Ga$_3$N$_2$ [P-3m1]
functional: r2SCAN
net moment: 0.00 μB per atom

CrHfO5 [P41212]
functional: r2SCAN+rVV10
net moment: 0.00 μB per atom

PaMn$_2$Ga$_2$ [I4/mmm], (114) facet
functional: r2SCAN
work function: 3.82 eV

PtTiF$_7$ [P2/c]
functional: r2SCAN+rVV10
net moment: 0.00 μB per atom

BaOsO3 [P63/mmc]
functional: r2SCAN
shear modulus: 60 GPa
Young's modulus: 158 GPa

Co$_7$Ni$_2$Al [P4/mmm], double counting: fixed, bands: r2scan, kelvin: 600
functional: r2SCAN+DMFT at 600 K with a fixed double counting, paramagnetic
paramagnet's gap by DMFT: 0.0 eV
paramagnet's largest lasting local moment along one axis by DMFT: 1.03 μB
largest instantaneous local moment along one axis by DMFT: 1.66 μB

Sc$_3$SiS$_2$ [Immm]
functional: the RPA on formation and cohesion (on r2SCAN's orbitals)
cohesive energy by the RPA: 5.25 eV per atom
formation energy by the RPA: -1.63 eV per atom

Ta$_4$CrSi$_3$ [I4/mcm]
functional: r2SCAN
largest atomic moment: 1.95 μB
magnetisation: 0.00 T
size of the spin polarisation at Fermi level: 0.00 %
lead of parallel spins over the best other order: -31 meV per magnetic atom

Li2VMo3N6 [P63/mcm]
functional: r2SCAN
net moment: 0.09 μB per atom

ScZr2NbFe8 [R3m], (01-12) surface
functional: r2SCAN+rVV10
surface energy: 2.67 J/m²

monoclinic Mo2Fe2NiMgO8 [C2/m, no. 12]
functional: r2SCAN+U
magnetisation with spins free to turn: 0.32 T
net moment per magnetic atom with spins free to turn: 0.86 μB

NaCaFe2Te4 [P2/m]
functional: r2SCAN
largest atomic moment: 3.69 μB
magnetisation: 0.00 T
lead of parallel spins over the best other order: -52 meV per magnetic atom